| compound | space group | theory | calculated band gap [eV] |
|---|---|---|---|
| rhombohedral CaGa$_{2}$As$_{2}$O$_{7}$ | R32, no. 155 | LDA | 3.8 |
| SrRh3Ga2 | P6/mmm | SCAN+rVV10 | 0.0 |